When perovskite BaTiO3 with 2 Na for Ba and 1 O vacancy in 8 formula units (lowest arrangement found, stress-free, space group Pm) is calculated with r2SCAN+rVV10 (remark: not checked against measurements), the effective co-ordination number of sodium is 10.0, the maximum Na displacement from the ideal position is 0.25 Å, the average Ti bond length is 1.923 Å, the shortest Ti bond length is 1.798 Å, the effective co-ordination number of titanium is 4.9 and the maximum Ti displacement from the ideal position is 0.34 Å.